Simulation summary

[optB88-vdW] V3Al3N8 (space group No. 166) (remark: doubtful: it includes the strain energy of another functional's geometry): formation energy = -1.29 eV atom⁻¹
[MACE-MPA-0 (machine-learned potential)] MnGe3Te4 (space group No. 65): formation energy = -0.11 eV atom⁻¹
[PBE] Ge2Sn4S3Se3 (space group No. 10) (remark: doubtful: it includes the strain energy of another functional's geometry): formation energy = -0.30 eV atom⁻¹
[LDA] ordered GeS0.5Se0.5 (space group No. 31) (remark: doubtful: it includes the strain energy of another functional's geometry): formation energy = -0.27 eV atom⁻¹